Calculated properties

r2SCAN run on ScB2C2 (No. 55) finished: elastic shear modulus = 160 GPa, Young's modulus E = 379 GPa
r2SCAN run on TiCr2Ir3 (P63/mmc) finished: D_calc = 14.30 g/cc, ΔE vs. competing phases = 249 meV/atom, atomisation energy per atom = 5.78 eV/atom, density of states at the Fermi energy = 0.85 per eV per atom
r2SCAN run on calcium zirconium selenide (CaZrSe3) (No. 62) finished: enthalpy of formation = -1.80 eV/atom
r2SCAN+DMFT at 600 K with a fixed double counting run on Co5Ni6Al (No. 47), double counting: fixed, bands: r2scan, kelvin: 600 finished: DMFT magnetic-ion character of the band-edge states (lesser of the two edge values, 0 if there is no gap or a broad band defines it) = 0.00 %
r2SCAN run on Ti2NbV (No. 225), (110)-oriented surface finished: WF = 4.12 eV
HSE06 run on ZnGa2SiAs4 (I-42m) finished: calculated direct band gap = 1.68 eV
r2SCAN run on BaMoO3 (No. 194) finished: elastic shear modulus = 67 GPa, Young's modulus E = 172 GPa [experiment: BaMoO3 (cubic perovskite, Pm-3m): shear modulus = 94 GPa]
r2SCAN+rVV10 run on NbVS4 (No. 51) finished: D_calc = 4.04 g/cc, ΔE vs. competing phases = 38 meV/atom, atomisation energy per atom = 5.13 eV/atom